Computed values

Hf2NSe [#160] by PBEsol → electronic density of states near the Fermi level (within about 0.2 eV) 0.560 states/eV per atom, mean Fermi velocity ⟨v_F⟩ 4.815 10⁵ m/s, isotropic shear modulus μ (Hill approximation) 89.78 GPa, modulus of elasticity (Hill average) 230.3 GPa, elastic tensor component C11 274.1 GPa, elastic tensor component C12 95.86 GPa
PdNiAuIn [Pmmm], -1% biaxial strain in the (001) plane by AM05 (remark: doubtful) → mean Fermi velocity ⟨v_F⟩ 4.103 10⁵ m/s
Rb2Pt3Te4 [#69], constrained to the Cs2Pt3Te4 lattice by r2SCAN → ⟨d_NN⟩ 2.909 angstrom, mean bond length between the Rb site and its 15 nearest neighbours 4.049 angstrom
WGe2 [I4/mmm], +1% uniaxial strain along [110], other dimensions held by HSE06 → lowest q = 0 optical phonon frequency ν_opt (minus sign if imaginary) 157.0 cm^-1
IrRhZnAl [#216] by HSE06 → lowest q = 0 optical phonon frequency ν_opt (minus sign if imaginary) 187.2 cm^-1
YTeH [#187], [0001] axis strained uniaxially by -2.4% by r2SCAN → average volume per atom 19.3 Å^3/atom
CdHg3ZnS5 [#44], under an applied pressure of 2 GPa by PBEsol (remark: without LO-TO splitting) → highest phonon wavenumber at q = 0 (without LO–TO splitting) 299 cm^-1
AgCuAl2O4 [#187], (0001) in-plane biaxial strain of -1.2% by LDA (VWN) → calculated minimum direct band gap 1.909 eV